Calculated properties

methylated amorphous SiO₂ as a model for SiOCH, with 2.8 Si–CH₃ nm⁻² and 1.4 OH nm⁻², reaction O-H* + Ru(acac)3 → O-Ru(acac)2* + Hacac (Ru(acac)3 = tris(acetylacetonato)ruthenium) at a full inhibitor layer of (dimethylamino)trimethylsilane (bound by SiMe3(NMe2) + H* → SiC3H9* + C2H7N; 0.7 per nm²), 1.45 nm² periodic slab model by HSE06-D3(BJ)//r2SCAN+rVV10 (remark: not checked against measurements; one patch of a glass that a learned potential made; the separated products may be too high; the slab may have a lower form) -> ΔE, separated reactants → separated products 1.15 eV
a-InGaZnO₄ cooled at a rate of 3 × 10¹² K/s, In atom (bonded to 5 O; to 4 O without the defect; 2.88 Å from the defect) at interstitial H (charge -1; as H on metal; nearest metals In at 1.8 Å, Ga at 2.7 Å, Zn at 2.9 Å, Ga at 2.9 Å and In at 2.9 Å) by LAK on r2SCAN geometries (remark: such values missed their lab check, which had only other elements; a learned potential made the glass; usually not the lowest form at this charge; includes a lasting rearrangement of the glass) -> ¹¹⁵In C_Q -323 MHz